Calculated properties

crystal	symmetry	method	remark	result
K5FeO4	Pbca	r2SCAN+U	-	energy above hull 0.0 meV/atom; density 2.75 g/cm³
PaTl₅Te₄	C2/m	r2SCAN+rVV10	-	net moment 0.00 μB per atom
Ba2ZnSbTe5	Cmc21	r2SCAN+rVV10	metallic, and in good metals electrons carry most of the heat	bulk over shear modulus 2.31; longitudinal sound speed 2.96 km/s; transverse sound speed 1.55 km/s; mean sound speed 1.74 km/s; Debye temperature 158 K; minimum lattice thermal conductivity 0.32 W/(m K)
CuCoTi₆	I4/mmm	r2SCAN	-	bulk modulus 128 GPa
AgAu4Zn3	P4/mmm	r2SCAN	-	mean interband ε2 from 800 to 2500 nm 21
Zn₂CdMgS₄	I4̄2m	r2SCAN + SOC	-	r2SCAN gap with the coupling 2.60 eV
TaTeCl₉	P1̄	r2SCAN+rVV10	-	elastic constant (C44) 10.6 GPa; elastic constant (C55) 5.7 GPa; elastic constant (C66) 7.0 GPa; elastic constant (C14) 0.5 GPa; elastic constant (C15) 1.0 GPa; elastic constant (C16) 1.6 GPa
(NH4)2TiP4O13	P-1	r2SCAN+rVV10	-	bulk over shear modulus 1.39; longitudinal sound speed 5.06 km/s; transverse sound speed 3.07 km/s; mean sound speed 3.39 km/s; Debye temperature 464 K; minimum lattice thermal conductivity 1.3 W/(m K)
Al₂Sc₆C	Fm3̄m	r2SCAN	-	elastic constant (C11) 134 GPa; elastic constant (C12) 50.2 GPa; elastic constant (C44) 71.2 GPa
Ga₂Mn₆CN	Fm3̄m	r2SCAN	-	volume 12.4 Å³ per atom
CsNH₄O	C2/m	r2SCAN+rVV10	-	energy of formation -0.83 eV per atom
LiNaK₂Te₂	Ibam	HSE06	-	computed least direct gap 3.09 eV; computed band gap with spin-orbit coupling 2.83 eV; computed least direct gap with spin-orbit coupling 2.83 eV